Simulation summary

We ran r2SCAN+SOC on CdAg₂SiTe₄ [I4̄2m] (remark: The undoped crystal's own electrons and holes change the coefficient by 10 μV/K or more up to 10¹⁸ per cm³ at 600 K and up to 10¹⁹ at 900 K, and the second set's often at heavier doping and lower temperature too. Those values, of which some even have their sign reversed, hang on the gap, and on giving electrons and holes the same relaxation time. r2SCAN usually makes a gap too narrow. HSE06 gives these bands a gap of 0.90 eV) and found that its undoped carriers of each sign (300 K) is 1.3e+14 per cm³, its undoped carriers of each sign (600 K) is 7.1e+16 per cm³ and its undoped carriers of each sign (900 K) is 1e+18 per cm³.
When Al₂Te₅ [I4/m] is calculated with HSE06+SOC, the undoped carriers of each sign (900 K) is 1e+16 per cm³.